Calculated properties

Formula  Symmetry  Method  Mean high-frequency relative permittivity  n∞ (orientational average)
Al₄GaInN₆  Cm, monoclinic  GGA-PBEsol  5.242  2.290